Q: What does DFT-PBEsol give for MgTaN2 (#123)?
A: The volume is 10.1 Å³ per atom.